Simulation summary

Calculations on the reaction GeH4(g) → GeH3* + H* (dissociative adsorption) at the two atoms of one dimer (bare Si and bare Si) on H-terminated Si(001)-(2×1) except at the reaction site (2.36 nm² cell) with transition-state theory on rev-vdW-DF2//r²SCAN+rVV10 (remark: r2SCAN+rVV10 missed its lab check on barriers) yield a log10(k/s⁻¹) from the adsorbed state at 800 °C of 10.6.